Formula & Symmetry & System & Method & Result \\
\hline
CuAl2 & I4/mcm & Ti-Ti pair (Ti on Al's site), θ phase structure, 96-site supercell, 2.72 Å apart, on lattice sites 2.69 Å apart, sharing no host neighbours & r²SCAN & change in relaxation volume upon pair formation 0.4 Å3; largest displacement among the host lattice atoms 0.09 Å; QTAIM atomic charge q(Ti) 1.09 e; d$_{min}$(Ti-Cu) 2.62 Å; distance of the titanium atom from its nominal lattice position 0.01 Å \\
Cu & Fm$\bar{3}$m, no. 225 & interstitial B paired with interstitial N, 108-site supercell, 4.35 Å apart, sharing no host neighbours, B beside 6 Cu, N beside 6 Cu & r²SCAN & change in relaxation volume upon pair formation -0.2 Å3; largest displacement among the host lattice atoms 0.18 Å; QTAIM atomic charge q(B) -0.24 e; d$_{min}$(B-Cu) 1.94 Å; QTAIM atomic charge q(N) -1.20 e; d$_{min}$(N-Cu) 1.92 Å \\